Computed values

## CrYLaO₆ in P1̄, triclinic
DFT-r2SCAN results
formation enthalpy: -3.02 eV per atom

## Al₂CuSiTe₆ in P3, trigonal
r²SCAN+rVV10 results
formation enthalpy: -0.21 eV per atom

## AlSn2Bi in R-3m
r²SCAN+rVV10 results
formation enthalpy: 0.19 eV per atom

## NiAuO2(NO3) in P63/m
r²SCAN+rVV10 results
formation enthalpy: -0.39 eV per atom

## LiCrB2O5(OH) in Cc
r²SCAN+U results
formation enthalpy: -2.21 eV per atom

## HoCoFeCl7 in P-1
r²SCAN+U+rVV10 results
formation enthalpy: -1.71 eV per atom

## Pb₂PoS in R3̄m, rhombohedral
r²SCAN+rVV10 results
formation enthalpy: -0.43 eV per atom

## MoGaTe₂ in P1, triclinic
r²SCAN+rVV10 results
formation enthalpy: -0.29 eV per atom

## HfVZn2 in R3m
DFT-r2SCAN results
formation enthalpy: -0.22 eV per atom

## Pd₂S in Pmma, orthorhombic
r²SCAN+rVV10 results
formation enthalpy: -0.29 eV per atom

## Al₂GaCuO₅ in P3m1, trigonal
DFT-r2SCAN results
formation enthalpy: -2.45 eV per atom

## Hg2CuTi-type GaMnTi₂
DFT-r2SCAN results
formation enthalpy: -0.39 eV per atom

## VNiSi2 in Cmmm
DFT-r2SCAN results
formation enthalpy: -0.47 eV per atom

## W₂Co₂NiLi₂Na₂O₁₁ in C2, monoclinic
r²SCAN+U results
formation enthalpy: -1.90 eV per atom

## NaSrCd₂GeBi in P2₁/m, monoclinic
r²SCAN+rVV10 results
formation enthalpy: -0.46 eV per atom

## GaCoMn in Pnma, orthorhombic
DFT-r2SCAN results
formation enthalpy: -0.22 eV per atom

## HgSc2S4 in Fd-3m
DFT-r2SCAN results
formation enthalpy: -1.65 eV per atom

## Ti₂Zr in P6/mmm, hexagonal
DFT-r2SCAN results
formation enthalpy: 0.03 eV per atom

## RuVAs in Pnma, orthorhombic
DFT-r2SCAN results
formation enthalpy: -0.45 eV per atom

## BaMnO2 in I-42d
DFT-r2SCAN results
formation enthalpy: -2.31 eV per atom

## ZnBaO in Cmcm, orthorhombic
DFT-r2SCAN results
formation enthalpy: -1.82 eV per atom

## Mg3Sb2 in P42/nmc
r²SCANh results
formation enthalpy: -0.55 eV per atom
measured: Mg3Sb2 (hexagonal, P-3m1): formation enthalpy -0.6219 eV/atom (298 K)

## Ru₂HfTe₆ in Pnma, orthorhombic
r²SCAN+rVV10 results
formation enthalpy: -0.48 eV per atom

## TiSc₃Mg₂S₈ in R3̄m, rhombohedral
DFT-HSE06 results
formation enthalpy: -1.91 eV per atom

## Sn₃Co₂Fe in Cmmm, orthorhombic
DFT-r2SCAN results
formation enthalpy: 0.06 eV per atom

## CsBPO₄F in P3, trigonal
HSEsol results
formation enthalpy: -2.65 eV per atom

## PbCdSr₂ in Fm3̄m, cubic
DFT-r2SCAN results
formation enthalpy: -0.59 eV per atom

## V₅B₄ in I4/mmm, tetragonal
DFT-r2SCAN results
formation enthalpy: -0.79 eV per atom

## Al₄Ni₃Mn in R3̄m, rhombohedral
DFT-r2SCAN results
formation enthalpy: -0.43 eV per atom

## V₃CuSe₆ in P1̄, triclinic
DFT-r2SCAN results
formation enthalpy: -0.80 eV per atom

## Zn₅Ta₃Ba in P3̄m1, trigonal
DFT-r2SCAN results
formation enthalpy: -0.13 eV per atom

## PdMn₂Si in Fm3̄m, cubic
DFT-r2SCAN results
formation enthalpy: -0.30 eV per atom